formula	symmetry	theory	result	experimental value
monoclinic AsS3Sb	C2, No. 5	r2SCAN+rVV10	calculated density 3.86 g/cm3; atomisation energy per atom 3.23 eV per atom	AsS3Sb (getchellite, P21/c): density = 3.92 g/cm³
tetragonal BBe2CuS4	I-42m, No. 121	r2SCAN	calculated density 3.22 g/cm3; E_hull (compound itself excluded from the hull) 0 meV per atom; atomisation energy per atom 4.52 eV per atom	-
tetragonal CaCuSb2	P4/nmm, No. 129	r2SCAN+rVV10	calculated density 6.12 g/cm3; E_hull (compound itself excluded from the hull) 33 meV per atom; atomisation energy per atom 3.54 eV per atom; total density of states (TDOS) at EF 0.39 per eV per atom	-
hexagonal Ga2Na	P6/mmm, No. 191	PBE	calculated density 4.21 g/cm3; atomisation energy per atom 2.23 eV per atom; total density of states (TDOS) at EF 0.31 per eV per atom	-
orthorhombic H2IKS	Pmma, No. 51	r2SCAN+rVV10	calculated density 2.26 g/cm3; E_hull (compound itself excluded from the hull) 37 meV per atom	-
rhombohedral silicon hexaboride	R-3m, No. 166	r2SCAN	calculated density 2.38 g/cm3; E_hull (compound itself excluded from the hull) 72 meV per atom; atomisation energy per atom 5.93 eV per atom; total density of states (TDOS) at EF 0.22 per eV per atom	SiB6 (orthorhombic, Pnnm): density = 2.47 g/cm³
Mg2Ir3As	P63/mmc	r2SCAN	calculated density 12.19 g/cm3; E_hull (compound itself excluded from the hull) 72 meV per atom; atomisation energy per atom 4.99 eV per atom; total density of states (TDOS) at EF 0.50 per eV per atom	-
rhombohedral Ba2K2Pt	R-3m, No. 166	r2SCAN	calculated density 3.19 g/cm3; E_hull (compound itself excluded from the hull) 6 meV per atom; atomisation energy per atom 2.72 eV per atom; total density of states (TDOS) at EF 0.62 per eV per atom	-
cubic Ge5Pt4Zn3	P-43m, No. 215	r2SCAN	calculated density 10.52 g/cm3; E_hull (compound itself excluded from the hull) 23 meV per atom; atomisation energy per atom 4.25 eV per atom; total density of states (TDOS) at EF 0.38 per eV per atom	-
tetragonal EuGeLi2S4	I-42m, No. 121	r2SCAN	calculated density 3.70 g/cm3; E_hull (compound itself excluded from the hull) -22 meV per atom; atomisation energy per atom 4.04 eV per atom	density = 3.694 g/cm³ (tetragonal, 173 K, calculated from X-ray cell)
tetragonal Cd4MgNa3Pd2	P4/mbm, No. 127	r2SCAN	calculated density 5.73 g/cm3; atomisation energy per atom 1.99 eV per atom; total density of states (TDOS) at EF 0.318 per eV per atom	-
Ba2RuH6	Fm-3m	r2SCAN+rVV10	calculated density 4.98 g/cm3; E_hull (compound itself excluded from the hull) -185 meV per atom; atomisation energy per atom 3.47 eV per atom	-
orthorhombic Ga8Rh3Yb3	Immm, No. 71	r2SCAN	calculated density 9.25 g/cm3; E_hull (compound itself excluded from the hull) 42 meV per atom; atomisation energy per atom 3.92 eV per atom; total density of states (TDOS) at EF 0.72 per eV per atom	-
rhombohedral CuF6InZn	R3, No. 146	r2SCAN	calculated density 5.01 g/cm3; E_hull (compound itself excluded from the hull) 118 meV per atom; atomisation energy per atom 3.75 eV per atom	-
orthorhombic BaNiO2	Cmcm, No. 63	r2SCAN	calculated density 5.46 g/cm3; atomisation energy per atom 5.11 eV per atom	-
rhombohedral ordered Na0.5Li2.5Sn	R3m, No. 160	PBEsol	calculated density 3.23 g/cm3; total density of states (TDOS) at EF 0.37 per eV per atom	-
hexagonal AuBaGe	P6_3/mmc, No. 194	r2SCAN	calculated density 7.98 g/cm3; E_hull (compound itself excluded from the hull) 35 meV per atom; atomisation energy per atom 3.84 eV per atom; total density of states (TDOS) at EF 0.77 per eV per atom	-
AgAlTe2	I-42d	r2SCAN	calculated density 5.27 g/cm3; E_hull (compound itself excluded from the hull) -49 meV per atom; atomisation energy per atom 3.19 eV per atom	-
Rb2Ca2TeO6	C2/m	r2SCAN	calculated density 4.14 g/cm3; E_hull (compound itself excluded from the hull) 5 meV per atom; atomisation energy per atom 4.46 eV per atom	-
cubic CoGeTa	F-43m, No. 216	r2SCAN	calculated density 11.43 g/cm3; E_hull (compound itself excluded from the hull) -210 meV per atom; atomisation energy per atom 5.99 eV per atom	-
monoclinic ruthenium tetraphosphide	-	r2SCAN	calculated density 4.82 g/cm3; E_hull (compound itself excluded from the hull) 17 meV per atom; atomisation energy per atom 4.48 eV per atom	density = 4.86 g/cm³ (r (CdP4 type), 298 K, X-ray density)
hexagonal AlInO3	P6_3/mmc, No. 194	r2SCAN	calculated density 5.80 g/cm3; E_hull (compound itself excluded from the hull) 32 meV per atom; atomisation energy per atom 5.45 eV per atom	-
rhombohedral Li3Pd2	R-3m, No. 166	PBEsol	calculated density 5.83 g/cm3; total density of states (TDOS) at EF 0.22 per eV per atom	-
trigonal BrFHg	P-3m1, No. 164	r2SCAN+D4	calculated density 5.94 g/cm3; E_hull (compound itself excluded from the hull) 81 meV per atom	-
orthorhombic HgS4SiSr	Ama2, No. 40	r2SCAN+rVV10	calculated density 4.43 g/cm3; E_hull (compound itself excluded from the hull) -17 meV per atom; atomisation energy per atom 4.00 eV per atom	-
Li2Dy3O(BO3)3	P1	r2SCAN	calculated density 5.55 g/cm3; E_hull (compound itself excluded from the hull) 67 meV per atom	-
triclinic calcium metaphosphate	P1, No. 1	r2SCAN	calculated density 2.27 g/cm3; atomisation energy per atom 5.52 eV per atom	CaP2O6 (tetragonal): density = 2.82 g/cm³
tetragonal Bi4I2Sr3	I4/mmm, No. 139	r2SCAN+rVV10	calculated density 6.94 g/cm3; E_hull (compound itself excluded from the hull) 22 meV per atom; atomisation energy per atom 3.21 eV per atom	-
TiTe	P63/mmc	r2SCAN+rVV10	calculated density 6.42 g/cm3; E_hull (compound itself excluded from the hull) 47 meV per atom; atomisation energy per atom 4.49 eV per atom; total density of states (TDOS) at EF 0.42 per eV per atom	-
cubic rubidium hexafluorosilicate	Fm-3m, No. 225	r2SCAN	calculated density 3.51 g/cm3; E_hull (compound itself excluded from the hull) -85 meV per atom; atomisation energy per atom 4.69 eV per atom	density = 3.332 g/cm³ (293 K)
alpha-potassium tetrabromozincate	-	r2SCAN+rVV10	calculated density 3.44 g/cm3; E_hull (compound itself excluded from the hull) -17 meV per atom; atomisation energy per atom 2.95 eV per atom	-
rhombohedral yttrium nickelate	R-3, No. 148	r2SCAN+U	calculated density 6.18 g/cm3; E_hull (compound itself excluded from the hull) 44 meV per atom	-